According to RPA@PBEsol//r2SCAN+rVV10, atomic H adsorbed on clean Mo(110) (0.89/nm² coverage) (remark: not checked against measurements) has a ΔE_ads (negative means binding) of -3.03 eV. According to RPA@PBEsol//r2SCAN+rVV10, H2S adsorbed on bare β-Si3N4(0001) (coverage 0.67 per nm², intact) (remark: not checked against measurements; the surface is metastable, as it has a lower form; at best metastable, as a reacted form is lower in r2SCAN+rVV10) has a ΔE_ads (negative means binding) of -1.32 eV. According to r2SCAN+rVV10, CF3COOH/α-cristobalite SiO2(101), surface groups: 2.4 OSiMe3 nm⁻² + 2.4 OH nm⁻² (undissociated, 0.61 molecules/nm²) (remark: not checked against measurements; distant slab atoms move, so it may depend on the cell's size; one of several forms of this termination; at best metastable, as a reacted form is lower in r2SCAN+rVV10) has a ΔE_ads (negative means binding) of -0.88 eV. At the r2SCAN+rVV10 level, SF4 on bare NiSi(010), Miller indices referred to the Pnma cell with b as the short axis (undissociated, 0.89 molecules/nm²) (remark: not checked against measurements; the thin slab distorts; the surface is metastable, as it has a lower form; at best metastable, as a reacted form is lower in r2SCAN+rVV10) shows a ΔE_ads (negative means binding) of -1.37 eV. At the RPBE-D3//r2SCAN+rVV10 level, acetic acid adsorbed on Si(100)-(2×1), with one NH2 and one H on each dimer, and every NH2 on the same side of the row (undissociated, 0.85 molecules/nm²) (remark: not checked against measurements; at best metastable, as a reacted form is lower in r2SCAN+rVV10) shows a ΔE_ads (negative means binding) of -0.66 eV. According to r2SCAN+rVV10//rev-vdW-DF2, SiH(CH3)3 adsorbed on Ir(111) already carrying 7.8 CH3 adsorbates per square nanometre (surface cell area 1.03 nm²) (remark: the same calculation in rev-vdW-DF2 missed its lab check on clean surfaces) has a binding energy to the surface (negative if bound) of -0.34 eV. According to rev-vdW-DF2//r2SCAN+rVV10, SiH3(NiPr2)/Ge(100)-(2×1)-H (one H bonded to each dimer atom) (undissociated, 0.78 molecules/nm²) (remark: not checked against measurements) has a ΔE_ads (negative means binding) of -0.44 eV. At the rev-vdW-DF2 level, HCl on Si-terminated C54 TiSi2(111) with a preadsorbed chlorine density of 10.3 × 10¹⁴ atoms/cm² (surface cell area 1.36 nm²) (remark: this method missed its lab check on clean surfaces; the surface itself rearranges; the layer rearranges into a lower form than its reference; an adsorbed state may be short-lived; the layer has a lower arrangement that the search missed; may include a further rebuilding of the surface) shows a binding energy to the surface (negative if bound) of -0.21 eV and an adsorption energy relative to that on the clean surface (positive = destabilized) of 0.01 eV. At the r2SCAN+rVV10//rev-vdW-DF2 level, Zn(C2H5)(hfac) adsorbed on Ru(0001) (hfac: hexafluoroacetylacetonate) (remark: the same calculation in rev-vdW-DF2 missed its lab check) shows a binding energy to the surface (negative if bound) of -3.69 eV and a formation energy relative to Zn(s), CH4(g), H2O(g), HF(g) and H2(g) of 8.59 eV. According to HSE06-D3//r2SCAN+rVV10, aniline adsorbed on amorphous Al2O3 with 7.2 OH per nm² (undissociated, 0.90 molecules/nm²) (remark: not checked against measurements; one small patch, and a learned potential made the glass; the surface is metastable, as it has a lower form) has a ΔE_ads (negative means binding) of -1.51 eV. According to rev-vdW-DF2//r2SCAN+rVV10, HfCl4 adsorbed on fluorinated hexagonal La2O3(0001), with 15.0 F per nm² (undissociated, 0.83 molecules/nm²) (remark: not checked against measurements; one of several forms of this termination; the surface is metastable, as it has a lower form; a bond of the surface opens) has a ΔE_ads (negative means binding) of -1.53 eV. At the r2SCAN+rVV10 level, Zr(NMe2)4 adsorbed on bare Si0.5Ge0.5(100), with buckled dimers (p(2×2)) (undissociated, 0.82 molecules/nm²) (remark: this method missed its lab check; one random arrangement of the alloy) shows a ΔE_ads (negative means binding) of -4.27 eV.